[vdW-DF3-opt2] Mg4Zr2AgAu3Ga4 [Pm] (remark: doubtful: it includes the strain energy of another functional's geometry): excess enthalpy over a mechanical mixture of R-3m Mg2ZrAu2Ga2 and R-3m Mg2ZrAg2Ga2 = 0.827 meV atom⁻¹